Computed values

Hf9Mg6N16 (No. 121) by HSE06 → formation energy -1.6 eV per atom
Li2Mg2Hf3N6 (C2/m) by r²SCAN → formation energy -1.4 eV per atom
SnPm30N30S (No. 148) by HSEsol → formation energy -1.6 eV per atom
Be3ZnTe4 (No. 160) by r²SCAN+rVV10 → formation energy -0.5 eV per atom
KSn6Ge24MoTe32 (R3m) by r²SCAN+rVV10 → formation energy -0.1 eV per atom
BeGaAlO4 (Pnma) by PBEsol → formation energy -2.6 eV per atom
Au2HfAl (Fm-3m) by PBEsol → formation energy -0.5 eV per atom
Ir2Y2CaGeSi2 (No. 63) by r²SCAN → formation energy -1.0 eV per atom
CuNaK2GeSi3 (No. 31) by r²SCAN → formation energy -0.1 eV per atom
high-pressure monoclinic NbS3 by r²SCAN+rVV10 → formation energy -1.0 eV per atom
NbTeSeI2 (No. 2) by r²SCAN+rVV10 → formation energy -0.6 eV per atom
Ti2PbO6 (No. 60) by r²SCAN+rVV10 → formation energy -2.6 eV per atom